Simulation summary

r2SCAN predicts that O_i near the a-HfO2/a-InGaZn4O7 interface (at a depth of 5.1 Å in amorphous InGaZn4O7 from interface 2, first shell of 2 Ga + 2 Zn for defect charge 0 and 2 Ga + 2 Zn for -2) (remark: one site in one model; the glass itself may hold the carrier; the defect moves or rebonds away from this site; the same calculation in HSE06 missed its lab check) has a 0/-2 trap level above the valence band edge of amorphous InGaZn4O7 of 0.73 eV.
r2SCAN predicts that interstitial F near the interface of amorphous Al2O3 on amorphous InGaZn4O7 (5.3 Å into the amorphous Al2O3 from interface 1, bonded to 2 Al at charge +1, bonded to 1 Al at charge -1) (remark: one site in one model; a metastable level in HSE06; the glass itself may hold the carrier; includes a wider rearrangement of the stack; its depth differs with its charge; the same calculation in HSE06 missed its lab check) has a 0/-1 trap level above the valence band edge of amorphous InGaZn4O7 of 0.13 eV.